First-principles data

Within r2SCAN, an In atom (bonded to 6 O; 3.50 Å from the defect) at an O vacancy holding two H (charge +2; as one H on metal and a hydroxyl; the missing O was bonded to 1 In and 2 Ga; nearest metals Ga at 1.8 Å, Ga at 1.9 Å, In at 2.4 Å, Ga at 3.4 Å and In at 3.8 Å) in In-Ga-O in the amorphous phase (In:Ga at. ratio 1:1) (remark: such values missed their lab check, which had only other elements; a learned potential made the glass) is found to have a ¹¹⁵In NQCC (C_Q) of 163 MHz and a quadrupolar asymmetry parameter η_Q of 0.12. Within ωB97M-V//ωB97X-D3(BJ), the gas-phase dissociative ionization e⁻ + Ir(acac)3 → Ir(acac)2 + acac⁺ (rearranged) + 2 e⁻ (acac: acetylacetonato) (remark: not checked against measurements) is found to have an E_th (thermochemical, 0 K) of 11.62 eV. Within LAK ΔSCF on r²SCAN geometries, a Ga atom (with a share of the trapped electrons; neighbours O at 1.86, 1.88 and 1.97 Å; nearest metal In at 2.61 Å; 4.73 Å from the defect) at interstitial H (charge -1; as a hydroxyl; nearest metals In at 2.3 Å, In at 2.4 Å, In at 2.4 Å, In at 2.8 Å and In at 2.9 Å) in amorphous indium gallium zinc oxide with an atomic ratio of In:Ga:Zn = 3:1:2 (remark: not checked against measurements; a learned potential made the glass; it may ionize in a larger cell; metals trap two of the electrons, and in HSE06 such forms are almost never as stable as charge +1; without the cell's charged background, about 0.2 eV higher per unit of positive charge) is found to have a gallium 2p core-level binding energy minus its mean value in the film without defects of -0.56 eV. An interstitial aluminum atom in 2H-molybdenum disulfide was studied in HSE06 + a hydrogenic model with r²SCAN's band mass (remark: a lower state may be missing; this method missed its lab check), where its (+/0) defect level above the top of the valence band equals 1.36 eV and its (+/0) defect level below the bottom of the conduction band equals 0.09 eV. the reaction Al(C2H5)F* → AlF* + C2H5* on Al-terminated Al3Ta(110) was studied in r²SCAN+rVV10//rev-vdW-DF2 (remark: the same calculation in rev-vdW-DF2 missed its lab check; the saddle has no imaginary mode on a rigid slab; the saddle is mainly another motion than the bond's breaking), where its forward barrier E_a,fwd, referenced to the adsorbed reactant equals 1.13 eV. Within B2GP-PLYP-D3(BJ)//ωB97X-D3(BJ), gaseous YCl2(SH) (name: dichloro(sulfanyl)yttrium) (remark: not checked against measurements) is found to have a vertical ionization potential of 9.99 eV, an adiabatic ionization potential of 9.35 eV, an EA (vertical) of 1.28 eV, an adiabatic electron affinity (EA_a) of 1.42 eV and a vertical detachment energy of the anion of 1.55 eV. orthorhombic Al₂Ti (Cmmm, #65) (0.2 at.% Ti excess, a < b) was studied in PBEsol + dilute-defect thermodynamics (remark: the same calculation in r2SCAN missed its lab check on diffusion in compounds; a lower path may exist), where its Q_eff for b-axis diffusion via divacancies at 300 °C, E_f + E_m equals 4.88 eV and its Q_eff for Ti interstitial-mediated diffusion, ∥ b, 300 °C (E_f + E_m) equals 5.28 eV. the HCOOH/Ir(211) adsorption system was studied in optB88-vdW//rev-vdW-DF2 (remark: the same calculation in rev-vdW-DF2 missed its lab check on binding energies), where its adsorption Gibbs free energy ΔG_ads(T, p) at T = 200 °C and p = 10 Pa, harmonic approximation equals 0.09 eV, its adsorption Gibbs free energy ΔG_ads(T, p) at T = 300 °C and p = 10 Pa, harmonic approximation equals 0.33 eV and its adsorption Gibbs free energy ΔG_ads(T, p) at T = 400 °C and p = 10 Pa, harmonic approximation equals 0.58 eV. Within rev-vdW-DF2//r²SCAN+rVV10, HfCl4 adsorbed on a full inhibitor layer of aniline (bound by aniline → C6H6N* + ½ H2; 2.6 per nm²), less one molecule per cell, on Mo (110), bare (1.54 nm² of surface per supercell) (remark: not checked against measurements) is found to have a non-dissociative adsorption energy (negative if bound) of -2.52 eV. Within harmonic transition-state theory on r²SCAN+rVV10//rev-vdW-DF2, *SiI₂ → *SiI + *I on TaSi₂(10-12) (Si-terminated) (remark: the same calculation in rev-vdW-DF2 missed its lab check on barriers) is found to have a log10 k_fwd (s⁻¹) at 200 °C of 12.4, a log10 k_fwd (s⁻¹) at 300 °C of 12.5, a log10 k_fwd (s⁻¹) at 400 °C of 12.5 and a log10 of the reaction probability per gas-surface collision at 300 °C of 0.0. Within transition-state theory on optB88-vdW//r²SCAN+rVV10, the reaction [C5H7O2]* + Ru(tmm)(CO)3 → [C5H7O2]Ru(tmm)(CO)2* + CO (Ru(tmm)(CO)3 = tricarbonyl(trimethylenemethane)ruthenium) at a full inhibitor layer of acetylacetone (enol) (bound by Hacac → C5H7O2* + ½ H2; 3.4 per nm²), less one molecule per cell, on clean (100)-oriented TiN surface (supercell area 1.78 nm², p_gas = 10 Pa) (remark: not checked against measurements; a structure isn't fully relaxed; from a constrained structure, not a true saddle; its electronic state is in doubt; the final products' energy is unknown; with estimated vibrations) is found to have a log10 of the net rate per site in s⁻¹ at 150 °C, ignoring competing reactions of -24.8, a log10 of the net rate per site in s⁻¹ at 250 °C, ignoring competing reactions of -20.6 and a log10 of the net rate per site in s⁻¹ at 350 °C, ignoring competing reactions of -17.7. A Hf atom (bonded to 6 O at 1.99 to 2.25 Å; 5.1 Å into the amorphous HfO2 from the interface) in a stack of amorphous HfO2 on amorphous Al2O3 was studied in PBEsol ΔSCF on HSE06 geometries (remark: atoms' shifts narrowly missed their lab check; one small model of the interface; the frozen core made Hf's shifts 21% too large in test molecules), where its Hf 4f XPS peak shift towards higher binding energy from the average position inside the amorphous HfO₂ equals 0.19 eV, its ΔE_B(Hf 4f, initial state) relative to the amorphous HfO₂ interior mean equals 0.20 eV and its Hf 4f binding-energy shift due to final-state effects (reference: average line inside the amorphous HfO₂ film) equals -0.01 eV. Within rev-vdW-DF2, the band of the Si-N stretch of NH2 bonded to Si (mixed with the motion of the slab's own bonds; 3 modes per cell) at the reacting site before the step N-H* + MoO2Cl2 → N-MoO2Cl* + HCl on Si(100)-2×1 saturated with one NH₂ and one H per dimer (NH₂ groups aligned on one side of the row) (computational cell 1.2 nm² in area) is found to have a mean internuclear distance r of the bonds taking part in the stretch of 1.758 Å. the gas-phase reaction TaF4(NiPr2) → TaHF4 + iPrN=CMe2 was studied in ωB97M(2)//PBE0-D3(BJ) (remark: not checked against measurements), where its enthalpy change of the reaction at 298 K equals 202.7 kJ/mol. Within r²SCAN + T-matrix and Boltzmann transport, Se on Ge's site in diamond-cubic Ge (Fd-3m) (neutral) (remark: this method missed its lab check; rough, as its electronic state depends on the k-points; sensitive to a small gap between the defect's levels) is found to have a lattice contribution to the thermal conductivity at 300 K with 1 × 10¹⁷ defects per cm³ of 60.3 W/(m K), a lattice thermal conductivity κ_L (300 K, 1e18 defects/cm³) of 59.7 W/(m K), a lattice thermal conductivity at 300 K for a defect concentration of 1 × 10¹⁹ cm⁻³ of 54.5 W/(m K), a κ_L at 300 K with 1 × 10²⁰ defects/cm³ of 35.5 W/(m K) and a phonon thermal conductivity at 300 K and a defect density of 1 × 10²¹ cm⁻³ of 13.5 W/(m K). Si on Hf's site next to interstitial O in monoclinic HfO2 (P21/c) (charge 0, at a 4-fold site of O, C1 symmetry, local vibrational mode: the highest of 2, mainly a stretch of O-O) was studied in PBEsol at r²SCAN's lattice (remark: its lab check passed, but had no case like this), where its ω_harm equals 947 cm-1. An O atom (bonded to 4 Zn; 3.30 Å from the defect) at an O vacancy holding one H (charge -1; as H on metal; the missing O was bonded to 1 In, 1 Ga and 1 Zn; nearest metals Ga at 1.8 Å, Zn at 2.1 Å, In at 2.7 Å, In at 3.0 Å and Zn at 3.0 Å) in amorphous indium gallium zinc oxide with an atomic ratio of In:Ga:Zn = 5:1:6 was studied in r2SCAN (remark: such values missed their lab check; a learned potential made the glass; it may ionize in a larger cell; metals trap two of the electrons, and in HSE06 such forms are almost never as stable as charge +1; includes a lasting rearrangement of the glass), where its nuclear quadrupole coupling constant C_Q of ¹⁷O equals 2.12 MHz and its quadrupolar asymmetry parameter η_Q equals 0.87. Within ωB97M-V//PBE0-D3(BJ), the gas-phase reaction [Mg(NHMe)2]2 → 2 Mg(NHMe)2 (remark: not checked against measurements) is found to have a dissociation enthalpy (T = 298 K) of 251.6 kJ/mol, a Gibbs free energy change of the reaction at 298 K and 1 bar of 194 kJ/mol, a Gibbs free energy change of the reaction at 500 K and 1 bar of 153 kJ/mol and a Gibbs free energy change of the reaction at 700 K and 1 bar of 113 kJ/mol. An inhibitor layer of trimethoxy(propyl)silane (bound by Si(nPr)(OMe)3 + H* → SiC5H13O2* + CH4O) on a-TiO₂ (4.1 OH/nm²) (1.46 nm² periodic slab, molecular surface concentration 0.7 nm⁻²) was studied in r²SCAN+rVV10 (remark: one patch of a glass that a learned potential made; sensitive to the site), where its fractional surface coverage by the molecules' van der Waals spheres equals 0.31, its widest opening diameter equals 7.4 Å and its mean molecular height above the surface, measured to the topmost atom equals 3.4 Å. Within LAK on r²SCAN geometries, an O atom (bonded to 1 In and 3 Zn; 3.64 Å from the defect) at interstitial H (charge +1; as a hydroxyl; nearest metals Zn at 2.3 Å, Zn at 2.4 Å, Zn at 2.4 Å, Zn at 2.5 Å and Zn at 2.9 Å) in amorphous In-Zn oxide (In:Zn = 1:5) (remark: such values missed their lab check; a learned potential made the glass; includes a lasting rearrangement of the glass) is found to have a nuclear quadrupole coupling constant C_Q of ¹⁷O of 1.58 MHz. Within B2GP-PLYP-D3(BJ)//ωB97X-D3(BJ), the gas-phase dissociative electron attachment e⁻ + AlMe2(OSiH3) → AlMe2⁻ + SiH3O (remark: not checked against measurements) is found to have an E_th (thermochemical, 0 K) of 5.16 eV. The reaction Ge2H6(g) + H* → GeH3* + GeH4(g) (exchange with a surface group; the molecule's Ge atom gives one of its own H atoms to the leaving group, and takes the surface's) at a surface Ge atom next to Ge on H-terminated Si(001)-(2×1) (slab model with a 2.36 nm² lateral cell) was studied in transition-state theory on ωB97M-V//r²SCAN+rVV10 (remark: not checked against measurements), where its log10(k/s⁻¹) from the adsorbed state at 800 °C equals 5.6 and its log10(k/s⁻¹) from the adsorbed state at 1000 °C equals 6.9. SiF₄ adsorbed on amorphous Al₂O₃ with 7.2 F per nm² (coverage 0.90 per nm², reacted: split into SiF3 (on Al, F and O) and F (on Al), 1 Si-F bond opened) was studied in ωB97M-V//r²SCAN+rVV10 (remark: not checked against measurements; one small patch, and a learned potential made the glass; the surface is metastable, as it has a lower form; other products may be lower), where its E_ads for reactive adsorption from the gas phase (negative if exothermic) equals -1.45 eV. Randomly distributed O interstitials in orthorhombic IrSi (iridium monosilicide) (Pnma, #62) (3.0 defects per 100 lattice sites) was studied in PBEsol, where its typical d_NN(O–O) equals 5.47 Å, its typical nearest-neighbor distance from O to Ir equals 2.10 Å, its typical nearest-neighbor distance from O to Si equals 1.69 Å, its typical d_NN(Ir–Ir) equals 2.82 Å, its typical nearest-neighbor distance from Ir to Si equals 2.40 Å and its typical d_NN(Si–Si) equals 2.70 Å.